{"compound": "Ba3Ga4Ge2", "space_group": "C2/m", "system": "+1.5% biaxial strain in the (001) plane, other dimensions held", "method": "BEEF-vdW", "density of states within about 0.2 eV of the Fermi energy [states/eV per atom]": 0.436}
{"compound": "Ba2Zn2GeSn", "space_group": "P-6m2, #187", "system": "-3% uniaxial deformation along [0001]", "method": "r2SCAN meta-GGA", "density of states within about 0.2 eV of the Fermi energy [states/eV per atom]": 0.180, "tension-positive uniaxial stress [GPa]": -1.470}
{"compound": "SiC", "space_group": "P-4m2, #115", "system": "(001) biaxial strain, ε = -1%", "method": "GFN1-xTB (tight binding)", "density of states within about 0.2 eV of the Fermi energy [states/eV per atom]": 0.336, "strain energy [meV/atom]": 1.003, "average in-plane stress (tensile positive) [GPa]": -1.732}
{"compound": "Sn5Ge2Pb3", "space_group": "R3m", "method": "rSCAN", "remark": "doubtful", "density of states within about 0.2 eV of the Fermi energy [states/eV per atom]": 0.218}
{"compound": "In2GaTe2S", "space_group": "P4mm, #99", "system": "under 3 GPa", "method": "rev-vdW-DF2", "density of states within about 0.2 eV of the Fermi energy [states/eV per atom]": 0.387}
{"compound": "BaPbAu2As2", "space_group": "P-3m1", "system": "+1.6% biaxial strain in the (11-20) plane", "method": "M06-SX", "density of states within about 0.2 eV of the Fermi energy [states/eV per atom]": 0.110}
{"compound": "D022 VPd3", "space_group": "I4/mmm", "method": "r2SCAN meta-GGA", "density of states within about 0.2 eV of the Fermi energy [states/eV per atom]": 0.812, "average Fermi velocity [10⁵ m/s]": 3.342, "spin polarisation in the vicinity of the Fermi level [%]": 42.40, "largest local spin magnetic moment μ_spin [μ_B]": 1.472}
{"compound": "V5Pd", "space_group": "P4/mmm, #123", "method": "v2-sregTM", "density of states within about 0.2 eV of the Fermi energy [states/eV per atom]": 1.097}
{"compound": "NiCu2Al3", "space_group": "P4/mmm, #123", "system": "in the unit cell of AuCu2Al3", "method": "LAK", "density of states within about 0.2 eV of the Fermi energy [states/eV per atom]": 0.279}
{"compound": "Fe3CoMn2", "space_group": "C2/m, #12", "system": "(001) biaxial strain, ε = +1.6%", "method": "OFR2", "remark": "doubtful", "density of states within about 0.2 eV of the Fermi energy [states/eV per atom]": 0.957, "spin polarisation in the vicinity of the Fermi level [%]": 7.61, "largest local spin magnetic moment μ_spin [μ_B]": 2.129}
{"compound": "TaNi5", "space_group": "F-43m, #216", "method": "DFT (PBEsol)", "density of states within about 0.2 eV of the Fermi energy [states/eV per atom]": 0.741}
{"compound": "GeSi8C", "space_group": "R3m", "method": "DFT (PBEsol)", "density of states within about 0.2 eV of the Fermi energy [states/eV per atom]": 0.089, "Voigt–Reuss–Hill shear modulus [GPa]": 56.79, "aggregate Young's modulus Y (VRH) [GPa]": 142.4, "elastic modulus C11 [GPa]": 163.0, "elastic modulus C12 [GPa]": 60.61, "elastic modulus C13 [GPa]": 50.10}
{"compound": "TaCu3", "space_group": "Fm-3m, #225", "method": "DFT-LDA", "density of states within about 0.2 eV of the Fermi energy [states/eV per atom]": 0.370, "average Fermi velocity [10⁵ m/s]": 4.609}
{"compound": "CoAlF6", "space_group": "R-3", "system": "on the lattice of IrAlF6", "method": "optB88-vdW", "density of states within about 0.2 eV of the Fermi energy [states/eV per atom]": 0.850, "spin polarisation in the vicinity of the Fermi level [%]": -100, "largest local spin magnetic moment μ_spin [μ_B]": 3.116}
{"compound": "Cd3BN3", "space_group": "P4/mmm", "method": "HSE06 hybrid DFT", "density of states within about 0.2 eV of the Fermi energy [states/eV per atom]": 0.052}
{"compound": "YRu", "space_group": "P6_3/mmc, #194", "method": "vdW-DF3-opt1", "density of states within about 0.2 eV of the Fermi energy [states/eV per atom]": 0.430, "average Fermi velocity [10⁵ m/s]": 6.446}
{"compound": "PbSiCSn", "space_group": "Pmm2, #25", "method": "HSE06 hybrid DFT", "density of states within about 0.2 eV of the Fermi energy [states/eV per atom]": 0.221}
{"compound": "TiCoFe4", "space_group": "F-43m, #216", "method": "r2SCAN meta-GGA", "remark": "doubtful", "density of states within about 0.2 eV of the Fermi energy [states/eV per atom]": 0.906, "spin polarisation in the vicinity of the Fermi level [%]": -72.86, "largest local spin magnetic moment μ_spin [μ_B]": 2.534}
{"compound": "SrPd2In", "space_group": "Pmma, #51", "method": "TASK", "density of states within about 0.2 eV of the Fermi energy [states/eV per atom]": 0.342}
{"compound": "LaPtAu2", "space_group": "C2/c, #15", "system": "under 1.5 GPa", "method": "rMS-RPBEl", "density of states within about 0.2 eV of the Fermi energy [states/eV per atom]": 0.439}
{"compound": "Pd2CuGe", "space_group": "Fm-3m, #225", "system": "in the unit cell of Pd2CuSn", "method": "r2SCAN meta-GGA", "density of states within about 0.2 eV of the Fermi energy [states/eV per atom]": 0.506, "average Fermi velocity [10⁵ m/s]": 6.752}
{"compound": "Ti3Si", "space_group": "Pm-3n", "system": "on the lattice of V3Si", "method": "DFT (PBEsol)", "density of states within about 0.2 eV of the Fermi energy [states/eV per atom]": 1.099, "elastic modulus C11 [GPa]": 437.9, "elastic modulus C44 [GPa]": 76.24}
{"compound": "MgLa3O", "space_group": "Pm-3m, #221", "system": "under 0.5 GPa", "method": "DFT-LDA", "density of states within about 0.2 eV of the Fermi energy [states/eV per atom]": 0.797}
{"compound": "delta-WN", "space_group": "P-6m2, #187", "system": "+3% uniaxial deformation along [0001]", "method": "DFT-LDA", "density of states within about 0.2 eV of the Fermi energy [states/eV per atom]": 0.511, "average Fermi velocity [10⁵ m/s]": 7.260, "strain energy [meV/atom]": 14.10, "tension-positive uniaxial stress [GPa]": 16.54}